Calculated properties

V4C3 in Cmmm was studied in PBEsol+DMFT at 600 K with a fixed double counting, paramagnetic, where its paramagnet's gap by DMFT equals 0.0 eV, its mass enhancement by DMFT equals 1.22, its electronic heat capacity coefficient γ by DMFT, per formula unit equals 13.6 mJ/(mol K²), its largest instantaneous local moment along one axis by DMFT equals 1.79 μB and its paramagnet's largest lasting local moment along one axis by DMFT equals 0.15 μB.
AuInSe2 in I-42m was studied in HSE06, with r²SCAN's spin-orbit correction, where its calculated band gap in the cell equals 2.39 eV.
Within r²SCAN+rVV10, K2Pb(OH)6 (potassium hexahydroxoplumbate(IV)) in R-3 is found to have a volume of 10.6 Å³/atom.
the Mg4Te3Se (114) surface in P-4m2 was studied in r²SCAN, where its surface energy equals 0.40 J/m2.
Within r²SCAN, K2B2S7 in C2/c is found to have a calculated band gap of 2.89 eV.
TaS3 (tantalum trisulfide) in C2/m was studied in HSE06, where its calculated band gap equals 0.00 eV. Experimentally, TaS3 (phase not stated) has an optical gap of 0.16 eV (charge density wave state, full gap 2Delta, optical conductivity).
Within r²SCAN+U, Rb2NaCrF6 in Fm-3m (remark: the magnetic order is undecided) is found to have a largest atomic moment of 2.41 μB, a magnetisation of 0.24 T and a lead of parallel spins over the best other order of 0.0 meV per magnetic atom.
Within r²SCAN, the Ti5VC6 (10-1) surface in C2/m is found to have a work function of 4.29 eV.